First-principles data

vdW-DF-cx predicts that Mo6IrNi (Pm-3) has an average volume per atom of 14.8 Å^3/atom.
GGA-PBEsol predicts that Li substituting for Zn in Zn4SnSiO8 (I-4) (1 in 8) has a computed widest DOS gap near the Fermi level E$_{F}$ of 1.927 eV and a computed energy separation between the highest filled and lowest empty states of 0.000 eV.
PBE+D3 gives trigonal LaLuO$_{3}$ (P3m1, trigonal) (remark: doubtful: it includes the strain energy of another functional's geometry) a heat of formation of -3.41 eV atom⁻¹.
RPBE predicts that neutral $\mathrm{v_{C}}$ in hexagonal YbC$_{6}$ (P6$_{3}$/mmc, hexagonal) (56-atom cell) has a density of states N(E) averaged over approximately E$_{F}$ ± 0.4 eV of 0.205 states/eV per atom.